Within PET-MAD (a learned potential), F hopping along Si³⁺-O-Si³⁺ at a Si(110)/SiO2 interface, model D (across 13: Si-O-Si 137°) is found to have a defect formation energy relative to the atom in c-Si of -1.41 eV and a ΔE of the hop of 0.116 eV. Within HSE06 with spin–orbit coupling, sample 3 of the contact of amorphous Ni0.50Si0.50 on silicon with Si replaced by Sb at plane 1, site 1 (4 Si neighbours) is found to have an energy of segregation from the bulk of -1.19 eV and a ΔΦBn of -0.403 eV. the P-doped a-Ti0.33(Si,Ge)0.67/Si0.5Ge0.5 contact (sample 3, dopant on Ge site 3 in plane 2, with 1 Ge and 3 Si neighbors) was studied in a tunnelling model on r2SCAN (VASP, relaxed), where its log₁₀ of contact resistivity ρc in Ω-cm² equals -9.50. Within HSE06 (our DFT code), O2 interacting with the -2%-strained Nb(110) slab carrying 1/2 ML of chemisorbed oxygen is found to have an activation barrier for dissociation of O2 of 0.091 eV, a reaction energy for dissociative O2 adsorption of -8.24 eV and a Φ before O2 adsorption of 5.08 eV.